Calculated properties

[HISS] selenium vacancy with an added oxygen atom near the interface of amorphous Al₂O₃ on monolayer WSe₂, z = 1.6 Å into the WSe₂ monolayer, with z = 0 at interface 1 (remark: one site in one model; includes a wider rearrangement of the stack; an unsure charge correction; the same calculation in HSE06 missed its lab check): thermodynamic charge transition level ε(0/-2) relative to the valence band maximum of monolayer WSe₂ = 1.71 eV, thermodynamic charge transition level ε(-2/-3) relative to the valence band maximum of monolayer WSe₂ = 1.71 eV